At the HSE06 hybrid DFT level, the carbon interstitial (C_i) in the vicinity of the SiO2–4H-SiC(11-20) interface (1.3 Å into the amorphous SiO2 from interface 2, bonded to 1 C + 1 H + 1 O + 1 Si at charge +2, bonded to 1 O + 2 Si at charge -2) (remark: one site in one model; this method missed its lab check) shows a C-13 isotropic hyperfine constant (A_iso) on the maximum-spin atom, charge state -1 of 63.4 MHz.